Simulation summary

formula; symmetry; system; method; result
3R-MoS2; R3m; +3% uniaxial strain along [0001]; r2SCAN+rVV10; theoretical smallest direct gap 1.821 eV
HfSn₂O₄; P4₂/mbc, #135; -; r²SCAN; lowest optical phonon at the zone centre (negative if imaginary) 51.53 cm⁻¹
InScSe₂O₆F₂; Pm, #6; -; DSH; theoretical smallest direct gap 6.977 eV
AlInSrGe₂; P3m1, #156; -; HISS; lowest optical phonon at the zone centre (negative if imaginary) 60.00 cm⁻¹